Q: What does LAK on r2SCAN geometries give for an O atom (bonded to 2 In, 1 Ga and 1 Zn; 2.70 Å from the defect) at interstitial H (charge -1; as H on metal; nearest metals Zn at 1.7 Å, In at 1.8 Å, Ga at 3.0 Å, Zn at 3.0 Å and Ga at 3.5 Å) in a-InGaZnO4 (cooling rate 270 K/ps) (remark: such values missed their lab check; a learned potential made the glass; usually not the lowest form at this charge)?
A: The oxygen-17 quadrupolar coupling C_Q is -3.09 MHz.

Task: estimate the LAK on r2SCAN geometries result for an O atom (bonded to 1 In and 3 Zn at 1.93 to 2.10 Å) in amorphous In-Zn oxide (In:Zn = 1:3) (defect-free, quenched sample 1) (remark: such values missed their lab check; a learned potential made the glass).
Answer: oxygen-17 quadrupolar coupling C_Q -1.70 MHz

Q: What does r2SCAN with semicore states give for an O atom (bonded to 2 In and 1 Ga at 1.83 to 2.22 Å) in amorphous oxide with a metal composition of In:Ga:Zn = 3:1:2 (quenched, defect-free, sample ID 2) (remark: such values missed their lab check; a learned potential made the glass)?
A: The oxygen-17 quadrupolar coupling C_Q is 4.61 MHz.

Task: estimate the LAK on r2SCAN geometries result for an O atom (bonded to 1 Ga and 3 Zn; 3.88 Å from the defect) at an O vacancy (charge 0; the missing O was bonded to 1 Ga and 3 Zn; nearest metals Ga at 1.4 Å, Zn at 1.7 Å, Zn at 2.0 Å, Zn at 2.2 Å and In at 2.9 Å) in amorphous oxide with a metal composition of In:Ga:Zn = 1:1:2 (remark: such values missed their lab check; a learned potential made the glass).
Answer: oxygen-17 quadrupolar coupling C_Q -2.51 MHz

Task: estimate the LAK on r2SCAN geometries result for an O atom (bonded to 2 In and 2 Ga; 3.21 Å from the defect) at interstitial H (charge -1; as a hydroxyl; nearest metals Ga at 2.3 Å, Ga at 2.5 Å, In at 2.7 Å, Ga at 2.9 Å and In at 3.1 Å) in indium gallium oxide (amorphous, 1 In per 2 Ga) (remark: such values missed their lab check; a learned potential made the glass; metals trap two of the electrons, and in HSE06 such forms are almost never as stable as charge +1).
Answer: oxygen-17 quadrupolar coupling C_Q -1.04 MHz

Q: What does HSE06 on r2SCAN geometries give for an O atom (neighbours Ga at 1.86 Å (which has 4 O), Ga at 1.86 Å (4 O), Zn at 2.06 Å (4 O); 2.3 Å from the defect) at an O vacancy (charge +2; the missing O was bonded to 1 In, 1 Ga and 1 Zn; nearest metals Ga at 2.3 Å, Zn at 2.4 Å, In at 2.5 Å, Ga at 2.7 Å and Zn at 3.2 Å) in amorphous oxide with a metal composition of In:Ga:Zn = 1:3:6 (remark: such values missed their lab check; a learned potential made the glass)?
A: The oxygen-17 quadrupolar coupling C_Q is -4.17 MHz and the quadrupole asymmetry parameter η is 0.65.

Q: What does r2SCAN give for an O atom (bonded to 2 In and 1 Zn at 1.88 to 2.09 Å) in amorphous oxide with a metal composition of In:Ga:Zn = 2:1:1 (quenched, defect-free, sample ID 7) (remark: such values missed their lab check; a learned potential made the glass)?
A: The oxygen-17 quadrupolar coupling C_Q is 3.58 MHz and the quadrupole asymmetry parameter η is 0.21.

Task: estimate the HSE06 on r2SCAN geometries result for an O atom (bonded to 2 In and 2 Zn; 3.36 Å from the defect) at interstitial H (charge +1; as a hydroxyl; nearest metals Zn at 2.5 Å, Zn at 2.7 Å, Zn at 2.8 Å, In at 2.9 Å and Ga at 3.6 Å) in amorphous In-Ga-Zn oxide (In:Ga:Zn = 4:2:3) (remark: such values missed their lab check; a learned potential made the glass).
Answer: oxygen-17 quadrupolar coupling C_Q 4.03 MHz